First-principles data

Within SevenNet-0+D3(BJ) (machine-learned potential), BaSc2ZrO6 [P4/mmm] is found to have a lowest optical phonon at the zone centre (negative if imaginary) of -299.5 cm⁻¹.

TiMoCoPt [F-43m, #216] was studied in PET-OMat-S (machine-learned potential) (remark: not the ground state), where its lowest optical phonon at the zone centre (negative if imaginary) equals 148.5 cm⁻¹.

Within rVV10, t-selenium (+3% biaxial strain in the (0001) plane) is found to have a lowest optical phonon at the zone centre (negative if imaginary) of 105.7 cm⁻¹.

LiGaTaP3 [Ama2, #40] was studied in PET-MAD-S 1.6 (machine-learned potential), where its lowest optical phonon at the zone centre (negative if imaginary) equals -207.3 cm⁻¹.